Computed values

At the DFT (r2SCAN) level, interstitial Li in C [Fd-3m] (remark: a lower state may be missing) shows an unpaired-electron count n<sub>unp</sub> at a net charge of +1 of 0.0, an unpaired-electron count n<sub>unp</sub> at a net charge of 0 of 1 and a μ_Li in the PAW sphere at defect charge state q = 0 of 0.01 μB.

According to rev-vdW-DF2, adsorbed CO on the (111) surface of iridium (1.03 nm² surface supercell) has a work function at an adsorbate density of 7.8 nm⁻² of 6.23 eV, a mean atoms-in-molecules (Bader) net charge per adsorbate at 7.8 per square nanometre of -0.12 e, a work function at an adsorbate density of 9.7 nm⁻² of 6.28 eV, a mean atoms-in-molecules (Bader) net charge per adsorbate at 9.7 per square nanometre of -0.12 e, a work function at an adsorbate density of 11.6 nm⁻² of 6.40 eV and a mean atoms-in-molecules (Bader) net charge per adsorbate at 11.6 per square nanometre of -0.13 e.

At the r²SCAN+rVV10 level, a wurtzite-type ZnO(0001) capacitor with Si-terminated NiSi<sub>2</sub>(111) electrodes at zero bias (8 cation planes thick, fluorite-type NiSi2 strained to fit the film, abrupt single-domain model, planes counted from the interface that the polarization points away from) (remark: not checked against measurements) shows a layer-resolved density of states at E<sub>F</sub> for cation layer 7 of 0.0060 per eV per cation and a layer-resolved density of states at E<sub>F</sub> for cation layer 8 of 0.048 per eV per cation.

According to r²SCAN on r²SCAN+rVV10 geometries, a surface Ni atom (bonded to 4 Si, and to C of the adsorbate; 0.1 Å above the adsorbate-free surface's top heavy atom) beside reacted hexafluorobutadiene (split into C4F5 (on Ni and Si) and F (on Si)) on bare NiSi(010), in the setting Pnma, whose b is the shortest axis (coverage 0.89 per nm²) (remark: the thin slab distorts; the surface is metastable, as it has a lower form; other products may be lower) has a Q<sub>Bader</sub> of Ni (ground state) of -0.29 e and a Bader charge of Ni with the core hole (hole charge included) of 0.01 e.